Simulation summary

K$_7$O$_2$Cl$_3$ (I4/mmm, No. 139)
functional: r²SCAN+rVV10
field gradient Vzz (O): 0.72 ×10²¹ V/m²
field gradient's asymmetry (O): 0.00
quadrupole coupling size (O): 0.449 MHz
highest NQR line (O): 0.135 MHz

FeCoNi$_2$ (P4/mmm, No. 123)
functional: r²SCAN
log moment slope with log volume: 0.54
hydrostatic bulk modulus: 208 GPa

RhTaO$_4$ (P2/c, No. 13)
functional: r²SCAN + SOC
r2SCAN gap with the coupling: 0.96 eV

Ta$_2$V$_3$Si$_4$ (P2$_1$/c, No. 14)
functional: r²SCAN
mean Bader basin volume (Ta): 14.6 Å³
mean Bader basin volume (V): 10.1 Å³
mean Bader basin volume (Si): 16.2 Å³

Ca$_2$PaPuO$_8$ (Cmmm, No. 65)
functional: r²SCAN shifted to the HSE06 gap
refractive index at 589 nm (along a): 2.23
refractive index at 589 nm (along b): 2.02
refractive index at 589 nm (along c): 2.41

KMnP$_4$O$_{12}$ (C2/m, No. 12)
functional: r²SCAN+U
electrons per atom (filled shells, O 2p): 5.0
band centre from the valence band top (filled shells, O 2p): -3.48 eV

MgB$_2$S$_4$ (P2$_1$/c, No. 14)
functional: r²SCAN shifted to the HSE06 gap
refractive index at 589 nm (nearly perpendicular to the bc plane): 2.27
refractive index at 589 nm (at 5° from c): 2.27
refractive index at 589 nm (along b): 2.32

Ta$_3$RhIr$_2$ (P4/mmm, No. 123)
functional: r²SCAN
states at the Fermi level per eV per atom of its element (Ta 5d): 0.86
states at the Fermi level per eV per atom of its element (Rh 4d): 0.37
states at the Fermi level per eV per atom of its element (Ir 5d): 0.36